Task: estimate the transition-state theory on r2SCAN+rVV10 result for the reaction O-H* + Ru(EtCp)(dmpd) → O-Ru(EtCp)* + Hdmpd (Ru(EtCp)(dmpd) = (2,4-dimethylpentadienyl)(ethylcyclopentadienyl)ruthenium) at a full inhibitor layer of acetic acid (bound by AcOH + OH* → C2H3O2* + H2O; 3.4 per nm²), less one molecule per cell, on a-SiO2 (4.1 OH/nm²) (lateral cell area 1.45 nm², under 10 Pa of gas) (remark: not checked against measurements; one patch of a glass that a learned potential made; the slab has a lower form; with estimated vibrations).
Answer: log10 of the net rate per site in s⁻¹ at 150 °C, ignoring competing reactions -9.3, log10 of the net rate per site in s⁻¹ at 250 °C, ignoring competing reactions -7.8 and log10 of the net rate per site in s⁻¹ at 350 °C, ignoring competing reactions -6.8